Calculations on Pd2BiTe (P-6m2) with r2SCAN yield a DOS near EF (about ±0.2 eV) of 0.479 states/eV per atom and an average Fermi velocity of 6.232 10⁵ m/s.

With HSEsol, we obtain for rhombohedral B1 Be2 H1 O3 (#167) (-1.5% (0001) biaxial strain) a calculated Eg of 7.63 eV.

With SevenNet-l3i5 (machine-learned potential), we obtain for orthorhombic La-Pd-In-Ga compound LaPdInGa2 (#44) (+1.5% (100) biaxial strain) a cell volume per atom of 22.2 Å³ per atom.

Calculations on tetragonal tantalum vanadium silicide (Ta5VSi4) (#83) with PET-OMat-S (machine-learned potential) yield a polycrystalline shear modulus in the Voigt-Reuss-Hill approximation of 114.8 GPa, an isotropic Young's modulus in the Voigt–Reuss–Hill (VRH) scheme of 289.4 GPa, a second-order elastic constant C11 of 340.7 GPa, a second-order elastic constant C12 of 127.7 GPa, a second-order elastic constant C13 of 142.8 GPa and a second-order elastic constant C33 of 306.3 GPa.

With r2SCAN, we obtain for monoclinic Ag-Cu compound Ag9Cu (#12) (at p = 16 GPa) a distance from Cu to its farthest first-shell neighbor of 2.811 Å and a relative change in volume ΔV/V0 of -10.37 %.

Calculations on CuAgS3 (C2) with r2SCAN yield a calculated Eg of 0.00 eV.

Calculations on tetragonal calcium copper zinc selenide (CaCuZn2Se4) (#121) (under uniaxial strain of +2.4% in the [110] direction) with PET-MAD-S 1.6 (machine-learned potential) yield a cell volume per atom of 25.0 Å³ per atom.

With v2-sregTM, we obtain for Ti5Pt (Cmmm) (+3% uniaxial strain along [010]) a DOS near EF (about ±0.2 eV) of 1.172 states/eV per atom.

With MACE-MPA-0 (machine-learned potential), we obtain for tetragonal magnesium tin oxide (Mg4SnO5) (#79) (remark: without LO-TO splitting) a top zone-centre optical mode of 510 1/cm.

Calculations on rhombohedral O8 Sb1 V3 Zn2 (#166) with r2SCAN (remark: not the ground state) yield a DOS near EF (about ±0.4 eV) of 0.311 states/eV per atom, a DOS spin polarization near EF of 80.49 % and a maximum atom-resolved spin moment of 1.794 μ_B.

Calculations on trigonal magnesium lead hydride (Mg2PbH6) (#162) with HSE06 yield a cell volume per atom of 12.6 Å³ per atom.

Calculations on cubic Li-Ti-Rh-Sn compound LiTiRhSn (#216) (cell parameters taken from LiZrRhSn) with MGGAC yield a mh* (harmonic average over directions) of 0.926 m0.